Crystal & System & Method & Remark & N–N contact density across the film/electrode interface [per nm²] & Shortest contact length between film N and electrode N atoms [angstrom] & ⟨d⟩ of N(film)–N(electrode) contacts [angstrom] & Area-normalised count of contacts from film aluminum to electrode nitrogen [per nm²] & Shortest Al(film)–N(electrode) distance [angstrom] & Mean contact distance between the film's aluminum and the electrode's nitrogen atoms [angstrom] \\
\hline
a shorted capacitor of wurtzite Al0.86Sc0.14N (0001) between N-ended WN(0001) electrodes & 8 cation planes thick, ordered alloy with zigzag chains of the rarer cation, NiAs-type WN strained to fit the film, abrupt single-domain model, at the interface that the polarization points away from & r²SCAN+rVV10 & not checked against measurements; an electrode reconstructed & 6.6 & 1.43 & 1.44 & 3.3 & 2.08 & 2.10 \\